{"formula": "H interstitial in amorphous Sn-Zn-O (Sn:Zn = 1:2)", "case": "realization no. 4 of the 154-atom cell, electron chemical potential at the CBM, atomic reference ½H2", "xc": "hybrid DFT (HSE06)", "remark": "a learned potential made the glass; not checked against measurements; includes a lasting rearrangement of the glass", "energy of formation at the most favourable site as a hydroxyl group with two neighbouring trapped electrons (charge -1) [eV]": 0.20}
{"formula": "H interstitial in amorphous In-W-O (In:W = 5:1)", "case": "realization no. 4 of the 165-atom cell, electron chemical potential at the CBM, atomic reference ½H2", "xc": "HSE06 (relaxed in HSE06)", "remark": "a learned potential made the glass; not checked against measurements; includes a lasting rearrangement of the glass", "energy of formation at the most favourable site as a hydroxyl group with two neighbouring trapped electrons (charge -1) [eV]": -0.62}
{"formula": "interstitial hydrogen in amorphous SnO2", "case": "realization no. 3 of the 156-atom cell, electron chemical potential at the CBM, atomic reference ½H2", "xc": "hybrid DFT (HSE06)", "remark": "a learned potential made the glass; not checked against measurements", "formation energy E^f[X^q] of the lowest-energy site, q = +1 [eV]": -1.82, "most-stable-site formation energy (charge -1, only hydridic H counted at -1) [eV]": 0.93}
{"formula": "H interstitial in amorphous In-Sn-O (In:Sn = 5:1)", "case": "realization no. 5 of the 155-atom cell, electron chemical potential at the CBM, atomic reference ½H2", "xc": "DD-PBE0", "remark": "a learned potential made the glass; not checked against measurements", "formation energy E^f[X^q] of the lowest-energy site, q = +1 [eV]": -1.42, "most-stable-site formation energy (charge -1, only hydridic H counted at -1) [eV]": 1.29, "energy of formation at the most favourable site as a hydroxyl group with two neighbouring trapped electrons (charge -1) [eV]": 0.57}
{"formula": "interstitial H in amorphous In-Si oxide (In:Si = 5:1)", "case": "155-atom sample no. 6, Fermi level at the conduction band minimum, against ½H2", "xc": "DD-PBE0", "remark": "a learned potential made the glass; not checked against measurements", "formation energy E^f[X^q] of the lowest-energy site, q = +1 [eV]": -1.17, "most-stable-site formation energy (charge -1, only hydridic H counted at -1) [eV]": 0.29}
{"formula": "hydrogen interstitial (H_i) in a-In-Si-Zn-O with In:Si:Zn = 3:1:2", "case": "realization no. 5 of the 145-atom cell, electron chemical potential at the CBM, atomic reference ½H2", "xc": "hybrid DFT (HSE06)", "remark": "a learned potential made the glass; not checked against measurements; includes a lasting rearrangement of the glass", "energy of formation at the most favourable site as a hydroxyl group with two neighbouring trapped electrons (charge -1) [eV]": -0.40}
{"formula": "H interstitial in amorphous Sn-Zn-O (Sn:Zn = 1:1)", "case": "realization no. 2 of the 155-atom cell, electron chemical potential at the CBM, atomic reference ½H2", "xc": "hybrid DFT (HSE06)", "remark": "a learned potential made the glass; not checked against measurements; includes a lasting rearrangement of the glass", "energy of formation at the most favourable site as a hydroxyl group with two neighbouring trapped electrons (charge -1) [eV]": -0.18}